Calculated properties

| Compound | Symmetry | System | Method | Result |
|---|---|---|---|---|
| Nb3IrPt2 | P4/mmm | (1 0 1) surface, 5.5 Å thick layer | BLYP | density of electronic states g(E) within roughly 0.2 eV on either side of the Fermi level 1.093 states/eV per atom |
| Ba2Pt3PdGe4 | P-4m2 | neutral missing barium atom, 30-atom simulation cell | DFT (r2SCAN) | average outward relaxation of the first-neighbor shell around the defect -0.058 Å; maximum change in position of a host atom 0.159 Å |
| Fr2Na3Br5 | C2/m | - | hybrid DFT (HSE06) | theoretical lowest direct band-gap energy E_dir 4.871 eV |
| Hg3STe2 | I-4m2 | - | DFT-PBEsol | enthalpy of formation -0.1 eV atom⁻¹ |
| K2UO4 | I4/mmm | (0 0 1) surface, 19.8 Å thick layer | DFT (r2SCAN) | γ_surf 0.2 J m⁻² |
| RbKScSbTe4 | P2/m | - | DFT (r2SCAN) | crystal density 4.711 g/cm^3; average nearest-neighbour interatomic distance 3.150 Å; lattice parameter a 7.703 Å; length of lattice vector b 4.411 Å; unit cell dimension c 8.689 Å; conventional unit-cell parameter β 106.8 ° |
| Hf4O | R-3 | neutral hydrogen interstitial, 30-atom cell, O-rich growth conditions | DFT (r2SCAN) | energy of formation -0.4 eV |
| W2P3 | C2/m | (0 0 1) surface, 7.6 Å thick layer | EV93 | density of electronic states g(E) within roughly 0.2 eV on either side of the Fermi level 0.610 states/eV per atom |